crystal	symmetry	system	functional	remark	result
CrVGeC	P-3m1	-	r2SCAN meta-GGA	With all its spins parallel, the crystal lies 72 meV per spin above this order in r2SCAN, which is far more than in the model. So its spins don't follow the model, and none of these values can be relied on	antiferromagnetic transition temperature 393 K; MFA critical temperature Tc 724 K; magnon band width 295 meV; largest spin-wave velocity 15 km s⁻¹; spin-wave velocity along the slowest direction 6.4 km s⁻¹
a-Al50N50	-	interstitial Ag (Ag(i))	HSE06 hybrid DFT	this method missed its lab check in oxides; a learned potential made the glass; only 2 of 6 sites gave a value	standard deviation over sites of the vertical charge transition level above the VBM, charge +2 to +3 0.34 eV
I4mm Pb2ZrTiO6(110) [perovskite (100)] on Ibam SiSe2(010)	-	-	r²SCAN+rVV10 with HSE06 band edges	this method missed its lab check	conduction band lineup (Pb2ZrTiO6 measured from SiSe2) 1.70 eV
monolayer MoSeS stacked on monolayer BiTeCl	-	-	r²SCAN+rVV10 with HSE06 band edges	-	conduction band lineup (MoSeS measured from BiTeCl) 1.448 eV
Ir2Rh	Immm	-	r2SCAN meta-GGA	-	electric field gradient (EFG) Vzz at iridium nuclei -2.16 ×10²¹ V/m²; asymmetry parameter of the electric field gradient at Ir 0.13; size of the Ir NMR quadrupolar coupling CQ 42.6 MHz; highest zero-field quadrupole resonance frequency of the Ir nuclei 21.4 MHz
double perovskite barium yttrium tantalate	Fm-3m	interstitial H (H(i)), under the most favorable growth conditions for the defect	r²SCAN with HSE06 band edges	The perfect crystal gains by a distortion that a defect or a carrier set off in another calculation, so it is probably unstable at 0 K, and these numbers are for the undistorted form	formation energy ΔEf with the Fermi level at the center of the bandgap 0.83 eV
ZnPt2Zr2	P4/mbm	-	r2SCAN meta-GGA	-	electric field gradient (EFG) Vzz at platinum nuclei 26.4 ×10²¹ V/m²; asymmetry parameter of the electric field gradient at Pt 0.19
AgScY4	P4/mmm	-	r2SCAN meta-GGA	-	number of electrons outside the atoms per formula unit 0.39
C20H10F2N2O2	P-1	S dopant on a F site (S(F)), μi fixed by the host's decomposition phases	r²SCAN+rVV10 with HSE06 band edges	-	formation energy ΔEf with the Fermi level at the center of the bandgap 0.38 eV
IrAuS2	R-3m	197Au Mössbauer resonance	r2SCAN meta-GGA	-	gold quadrupole splitting Δ -5.23 mm/s; electric field gradient (EFG) Vzz at gold nuclei -49.3 ×10²¹ V/m²; asymmetry parameter of the electric field gradient at Au 0.00
Sr4BiAsO	I4mm	-	HSE06+SOC	-	thermopower of the undoped material at 600 K assuming DOS-proportional scattering -559 μV K⁻¹; thermopower of the undoped material at 900 K assuming DOS-proportional scattering -357 μV K⁻¹
PdRh9Mn2	P4/mmm	-	r²SCAN+SOC	-	orbital moment per Mn atom (M ∥ c) 0.023 Bohr magnetons; orbital moment per Pd atom (M ∥ c) 0.015 Bohr magnetons; orbital moment μL of Mn for spins parallel to the a axis 0.029 Bohr magnetons; orbital moment μL of Pd for spins parallel to the a axis 0.022 Bohr magnetons
IrRhNiNb	Pmmm	193Ir Mössbauer resonance	r2SCAN meta-GGA	-	iridium quadrupole splitting Δ 1.86 mm/s; electric field gradient (EFG) Vzz at iridium nuclei 11.5 ×10²¹ V/m²; asymmetry parameter of the electric field gradient at Ir 0.54
GaCd2AgSe2S2	Cm	-	r²SCAN+rVV10	-	RMS atomic displacement (Ag, a axis, 298 K) 0.202 Å; Ag rms displacement from equilibrium along b, ⟨u_b²⟩^(1/2), at 298 K 0.209 Å; rms vibrational amplitude of silver in the c direction at 298 K 0.188 Å; RMS atomic displacement (Cd, a axis, 298 K) 0.161 Å; Cd rms displacement from equilibrium along b, ⟨u_b²⟩^(1/2), at 298 K 0.158 Å; rms vibrational amplitude of cadmium in the c direction at 298 K 0.170 Å
tetragonal Mo5Si3(110)/sillenite Bi12GeO20(100) interface	-	-	r²SCAN+rVV10 with HSE06 band edges	this method failed a lab check: a barrier's change between two metals on one substrate	barrier height ΦBn 0.75 eV
TiO2(100) (P4_2/mnm)/rhombohedral BiAlO3(11-20) heterointerface	-	-	r²SCAN+rVV10 with HSE06 band edges	-	conduction band lineup (TiO2 measured from BiAlO3) -0.30 eV
Ir2CaB2	Fddd	-	r2SCAN meta-GGA	-	electric field gradient (EFG) Vzz at iridium nuclei 33.9 ×10²¹ V/m²; asymmetry parameter of the electric field gradient at Ir 0.09
PdMnTi2Sb2	R3m	-	r²SCAN+SOC	-	magnetocrystalline anisotropy constant -0.023 MJ/m³; E_MCA -0.016 meV per magnetic atom
rhombohedral Ga3PO7(11-20)/trigonal Tm2O2S(0001)	-	-	r²SCAN+rVV10	-	interface dipole potential 0.34 eV
NiCoZrSc	F-43m	-	r²SCAN+SOC	-	orbital moment μL of Ni for spins parallel to the a axis 0.034 Bohr magnetons
MgY4	R-3m	-	r2SCAN meta-GGA	-	number of electrons outside the atoms per formula unit 0.32
strontium orthogermanate	Fddd	Al dopant on a Ge site (Al(Ge)), under the most favorable growth conditions for the defect	r²SCAN with HSE06 band edges	-	formation energy ΔEf with the Fermi level at the center of the bandgap 0.54 eV
AlInZnO4	Cmcm	In antisite on the Al site (In(Al)), under the most favorable growth conditions for the defect	r²SCAN with HSE06 band edges	-	E_f(q = 0, EF = E_VBM) 0.67 eV
MnN2S2	P-1	-	r²SCAN+rVV10 shifted to the HSE06 gap	-	coefficient of direct absorption for 589 nm light 22 per μm